DFT results

bixbyite In$_{2}$O$_{3}$(111) fluorinated to 10.1 F nm⁻², etch step *InF4 + HCl(g) → *InF4-Cl + H (on 1 F) (HCl splitting its H-Cl bond), 1.78 nm² surface cell
functional: r2SCAN+rVV10
remark: other bonds change too; the product isn't quite the equation's; the surface has many forms, and lower ones may exist
ZPE correction to ΔE$_{rxn}$ (product relative to separated reactants): 0.08 eV

2H-aluminum nitride, N$_{i}$-Si$_{Al}$, charge +1, Cs symmetry, local vibrational mode: the 2nd highest of 2, mostly of atoms other than the defect's N and Si, in a phonon gap
functional: PBEsol at r2SCAN's lattice
remark: its lab check passed, but had no case like this
harmonic wavenumber ν̃: 596 cm-1

a-InGaZnO (In:Ga:Zn = 2:1:2), O atom (bonded to 1 In and 3 Zn; 3.46 Å from the defect) at interstitial H (charge -1; as a hydroxyl; nearest metals Zn at 2.4 Å, In at 2.5 Å, Zn at 2.6 Å, Zn at 3.0 Å and In at 3.0 Å)
functional: HSE06 on r2SCAN geometries
remark: such values missed their lab check; a learned potential made the glass; it may ionize in a larger cell; metals trap two of the electrons, and in HSE06 such forms are almost never as stable as charge +1; includes a lasting rearrangement of the glass
¹⁷O C_Q: -1.82 MHz

Ru(Me-amd)(CO) adsorbed on Al/Ru-terminated RuAl(110), Me-amd: N,N'-dimethylacetamidinate
functional: optB88-vdW//rev-vdW-DF2
remark: the same calculation in rev-vdW-DF2 missed its lab check
formation energy (reference states: Ru(s), CH$_{4}$(g), NH$_{3}$(g), H$_{2}$O(g), H$_{2}$(g)): 4.63 eV

β-Si3N4(0001) with 6.0 NH2 and 6.0 NH per nm², Si atom (in Cl5H5HfN3Si2; bonded to 2 N, 2 Cl and Si) of the adsorbed product of the step Hf-N-H* + Si2Cl6 → Hf-N-Si(SiCl3)Cl2* + HCl (earlier: HfCl4 binds at N-H and loses Cl as HCl, then NH3 replaces the grafted group's Cl with NH2, releasing HCl (three times); SiCl3 = trichlorosilyl), coverage 0.67 per nm²
functional: HSE06 ΔSCF on r2SCAN+rVV10 geometries
remark: its lab check passed, but had no case like this; the product may have lower forms
Si 2p3/2 binding energy (referenced to the vacuum level of the adsorbate-free surface, calibrated to one measured line): 105.01 eV
Si 2p3/2 chemical shift referenced to the substrate's own Si 2p3/2 line: 0.34 eV

the aqueous cleavage of the Ti-O bond of Ti(OH)3-OTi(OH)3 (a cluster model of TiO2) by HF2⁻, 6 further explicit waters, etchant at 1 mol/L, a path on which the metal first binds the new group
functional: ωB97M-V/SMD//B3LYP-D4
remark: this method missed its lab check; includes the metal's uptake of water; the metal may hold too few waters; forms with a further bridge, which can be much lower, were left out
electronic energy ΔE of the product complex referenced to the free reactants: -118.5 kJ/mol

hydroxylated α-Al$_{2}$O$_{3}$(0001) surface with 15.3 bridging OH groups per nm², C atom (in C5O5W; bonded to O and W; C-O 1.15 Å, C-W 1.96 Å) of the adsorbed product of the step W(CO)6 → W(CO)5* + CO, surface coverage 0.73 nm⁻²
functional: r2SCAN+rVV10
remark: the product may have lower forms
z − z(top heavy atom of the adsorbate-free surface): 4.5 angstrom

monoclinic zirconia, Ga$_{Zr}$-Cl$_{O}$, charge +1, spin 1/2, on the O site with 3 Zr at a mean 2.09 Å, about C1 symmetry, nucleus: Ga with 4 O at 1.89 to 2.07 Å and 1 Cl at 2.34 Å, part of the defect, 2.57 Å from the atom with the most spin
functional: PBEsol on HSE06 geometries
remark: this charge is never the stable one
C$_{Q}$(⁶⁹Ga): -14.9 MHz
Voronoi spin population of the atom: 0.001 electrons